Simulation summary

According to HSE06, the neutral Yb vacancy in YbRu2Si2 (ytterbium ruthenium silicide) [I4/mmm, #139] (25-atom supercell, referenced to the pure elements) (remark: doubtful: it includes the strain energy of another functional's geometry) has an E_f of 4.1 eV.